Simulation summary

When Sr2CaCu [P4mm] is calculated with r²SCAN, the atomic volume is 37 A^3/atom. We ran HSE on AgCu [P-6m2, hexagonal] (using the PdAg cell parameters) and found that its density of states within about 0.2 eV of the Fermi energy is 0.253 states/eV per atom and its average electron speed at the Fermi level is 14.17 10⁵ m/s.